With rev-vdW-DF2, we obtain for adsorbed SiH3N(CH3)2 → adsorbed SiH2N(CH3)2 + adsorbed H on Ni/Si-terminated NiSi(111) bearing 0.6 iPr-dad ligands per nm² (1.54 nm² cell, iPr-dad: 1,4-diisopropyl-1,4-diazabutadiene) a d(Si–H) at the transition state for the bond being cleaved of 2.24 Å, a modulus of the imaginary harmonic frequency of the transition structure on a rigid slab of 430 cm⁻¹, a Bader charge on the adsorbate in the transition state (net) of -0.51 e and a ZPE(TS) − ZPE(reactant state) of -0.04 eV. With rev-vdW-DF2, we obtain for SiH2I2* scission to SiHI2* + H* on Si-terminated PtSi (011) (axis convention b < a < c) precovered by 5.1 F nm⁻² (supercell area of 1.58 nm²) a d(Si–H) at the transition state for the bond being cleaved of 1.85 Å, a modulus of the imaginary harmonic frequency of the transition structure on a rigid slab of 167 cm⁻¹, a Bader charge on the adsorbate in the transition state (net) of 0.33 e and a ZPE(TS) − ZPE(reactant state) of -0.06 eV. With rev-vdW-DF2, we obtain for the decomposition of adsorbed SiH2Cl2 to adsorbed SiHCl2 and adsorbed H on silicon-terminated C54 TiSi2(111) with 15.4 preadsorbed fluorine atoms per square nanometer (supercell area of 1.36 nm²) (remark: the layer has a lower arrangement that the search missed; the surface itself rearranges; counts from the reactant's rearranged layer; may include a further rebuilding of the surface) a d(Si–H) at the transition state for the bond being cleaved of 2.09 Å, a modulus of the imaginary harmonic frequency of the transition structure on a rigid slab of 593 cm⁻¹, a Bader charge on the adsorbate in the transition state (net) of -0.38 e and a ZPE(TS) − ZPE(reactant state) of -0.06 eV. With rev-vdW-DF2, we obtain for the reaction Si3H8* → SiH3SiHSiH3* + H* on Ni-terminated δ-Ni2Si(100) (axes b < a < c) precovered with 2.9 PF3 per nm² (supercell area of 1.05 nm²) (remark: the layer rearranges into a higher form than its reference, and a lower one may exist) a d(Si–H) at the transition state for the bond being cleaved of 2.20 Å, a modulus of the imaginary harmonic frequency of the transition structure on a rigid slab of 299 cm⁻¹, a Bader charge on the adsorbate in the transition state (net) of 0.33 e and a ZPE(TS) − ZPE(reactant state) of -0.05 eV. With rev-vdW-DF2, we obtain for the reaction SiH3Cl* → SiH2Cl* + H* on Si-terminated tetragonal MoSi2(112) precovered with 3.6 (Cp) per nm² (supercell area of 1.65 nm²) (remark: the layer rearranges into a higher form than its reference, and a lower one may exist; the search may have missed a lower arrangement of the layer) a d(Si–H) at the transition state for the bond being cleaved of 1.82 Å, a modulus of the imaginary harmonic frequency of the transition structure on a rigid slab of 173 cm⁻¹, a Bader charge on the adsorbate in the transition state (net) of -0.51 e and a ZPE(TS) − ZPE(reactant state) of -0.07 eV. With rev-vdW-DF2, we obtain for the reaction Si2H6* + F* → SiH3SiH2* + HF* on Si-terminated MnP-type RhSi(011) (axes b < a < c) precovered with 10.1 F per nm² (supercell area of 1.58 nm²) (remark: the layer has a lower arrangement that the search missed; the barrier may be too high, as the path starts above the reactants' lowest state; the surface itself rearranges; the layer rearranges into a lower form than its reference; may include a further rebuilding of the surface; a lower path, on which other bonds change too, may exist) a d(Si–H) at the transition state for the bond being cleaved of 2.20 Å, a hydrogen-fluorine distance in the activated complex (bond being formed) of 1.14 Å, a modulus of the imaginary harmonic frequency of the transition structure on a rigid slab of 512 cm⁻¹, a Bader charge on the adsorbate in the transition state (net) of 0.01 e and a ZPE(TS) − ZPE(reactant state) of -0.09 eV. With rev-vdW-DF2, we obtain for the elementary step Si2H6* → SiH3SiH2* + H* on Mo3Si(110) (Si termination) with PF3 pre-adsorbed at 3.7 per nm² (supercell area of 1.35 nm²) (remark: the layer rearranges into a higher form than its reference, and a lower one may exist) a d(Si–H) at the transition state for the bond being cleaved of 2.25 Å, a modulus of the imaginary harmonic frequency of the transition structure on a rigid slab of 496 cm⁻¹, a Bader charge on the adsorbate in the transition state (net) of -0.33 e and a ZPE(TS) − ZPE(reactant state) of -0.07 eV. Calculations on the reaction SiH2OC(CH3)(CHC(CH3)(O))* → SiHOC(CH3)(CHC(CH3)(O))* + H* on Rh(100) with rev-vdW-DF2 yield a d(Si–H) at the transition state for the bond being cleaved of 1.90 Å, a modulus of the imaginary harmonic frequency of the transition structure on a rigid slab of 165 cm⁻¹, a Bader charge on the adsorbate in the transition state (net) of 0.11 e and a ZPE(TS) − ZPE(reactant state) of -0.10 eV.